{"compound": "α-germanium", "system": "substitutional Au impurity (Au(Ge)), +1 charge state, lattice parameters fixed at experimental values", "method": "r2SCAN", "remark": "such values missed their lab check; the ground state's spin is unsure; one k-point can split like atoms by about 0.3 eV", "initial-state Ge 2p binding-energy shift from the perfect crystal (one atom 2.4 Å from the defect's centre) [eV]": -0.50, "initial-state Ge 2p binding-energy shift from the perfect crystal (mean over 3 atoms 2.5 Å from the defect's centre) [eV]": 0.18, "initial-state Ge 2p binding-energy shift from the perfect crystal (one atom 3.9 Å from the defect's centre) [eV]": 0.20, "initial-state Ge 2p binding-energy shift from the perfect crystal (mean over 3 atoms 4.0 Å from the defect's centre, the lower in value of 2 sorts there) [eV]": -0.04, "initial-state Ge 2p binding-energy shift from the perfect crystal (mean over 5 atoms 4.0 Å from the defect's centre, the higher in value of 2 sorts there) [eV]": 0.19, "initial-state Ge 2p binding-energy shift from the perfect crystal (mean over 2 atoms 4.1 Å from the defect's centre) [eV]": 0.01}